formula  symmetry  method  lowest zone-center optical phonon frequency (negative if imaginary) [cm^-1]
Ta5Rh2  No. 139  HSE  64.15
WO3  P21/c  r²SCAN  57.22